Simulation summary

At the r2SCAN level, an O vacancy near the interface of amorphous HfO2 on amorphous InGaZn4O7 (6.6 Å into the amorphous InGaZn4O7 from interface 2, at a site bonded to 1 Ga + 1 In + 2 Zn, Fermi level at the VBM of amorphous InGaZn4O7, against O2 molecules) (remark: one site in one model; not checked against measurements) shows a formation energy (charge +1) of 3.03 eV and a formation energy (charge 0) of 4.11 eV.